First-principles data

Within HSE06, the N(C)-Nᵢ complex in 4H-silicon carbide (P6₃mc, no. 186) (4H polytype, charge +1, spin 1/2, on the quasi-cubic site of C, about Cs symmetry, nucleus: Si with 4 C at 1.80 to 1.88 Å, 1.8 Å from the atom with the most spin, mean of 2 alike) (remark: the isotropic part lacks core polarization) is found to have a ²⁹Si HFC Axx (principal value of smallest magnitude) of 33.1 MHz, a ²⁹Si hyperfine parameter A2 (principal values ordered by magnitude) of 33.7 MHz and a ²⁹Si HF tensor principal value Aii (largest in magnitude) of 36.3 MHz.
Within harmonic transition-state theory on rev-vdW-DF2, W(C₂H₅)Cl₄(a) → W(C₂H₄)Cl₄(a) + H(a) on the W(110) facet (remark: this method missed its lab check on barriers) is found to have a log10 kf(200 °C) in s⁻¹ of 5.1, a log10 kf(300 °C) in s⁻¹ of 6.4, a log10 kf(400 °C) in s⁻¹ of 7.3 and a log10(k_rev/s⁻¹) at 300 °C, per site at unit coverages of -2.4.
pristine Si-terminated (001) surface of MnP-type PtSi (as-cut spacing of 0.66 Å from the top layer to the (Pt) layer below, primitive surface cell) was studied in LAK + Boltzmann transport (remark: the same calculation in r2SCAN missed its lab check on pure metals), where its non-specularity 1 − p of electron scattering (0 if specular) equals 0.069, its ⟨Δρ·d⟩ per surface, average over current directions, thick film equals 1.70 μΩ cm nm, its (ρ − ρ_bulk)·d per surface of a thick film, current parallel to [010] equals 3.18 μΩ cm nm, its (ρ − ρ_bulk)·d per surface of a thick film, current parallel to [100] equals 0.25 μΩ cm nm, its non-specularity 1 − p of electron scattering, unrelaxed geometry (0 if specular) equals 0.098 and its fully diffuse value of one surface's contribution to (ρ − ρ0)d in a thick film equals 24.66 μΩ cm nm.
Within PBEsol, Hf-substituted rutile TiO₂ (1 Hf_Ti per 8-f.u. cell) ((001) film at +2% biaxial strain, space group P1, the ideal rutile cell's axes a ≤ b, single domain at 0 K and fixed strain) (remark: the same calculation in r2SCAN+rVV10 missed its lab check; functionals disagree on how polar it is; the cell is polar, so this may be a frozen ferroelectric's response; r2SCAN+rVV10 missed a lab check of how strain shifts anatase's soft mode; undoped rutile TiO2 comes out much too soft) is found to have an electric-field-induced polarisation at 1 MV/cm along the softer of the two film-normal directions of 18.48 μC/cm² and an out-of-plane Wst at 1 MV/cm (softer field polarity) of 8.56 J/cm³.